Formula & System & Theory & Peak pull-back force F_max(O) [eV/Å] & Outward normal displacement of O at peak force [Å] & Zenith angle of the direction of travel as the ejected O clears the surface [°] & Lateral KE of the ejected O as it comes clear [eV] & Slab kinetic energy as the O atom clears the surface [eV] & Maximum atomic displacement in the slab as the O atom clears the surface [Å] \\
\hline
(001) surface of aminated monoclinic HfO2 with bridge-bonded NH2 (3.8 nm⁻²) and bridge-bonded OH (3.8 nm⁻²) & recoil ejection of O from the surface, single trajectory, O bonded to 3 Hf atoms of the slab and 2.63 Å lower than the highest atom, given 12.42 eV of kinetic energy along the outward normal, 1.06 nm² supercell, T = 0 K & r2SCAN molecular dynamics & 4.70 & 1.61 & 15 & 0.10 & 0.82 & 0.31 \\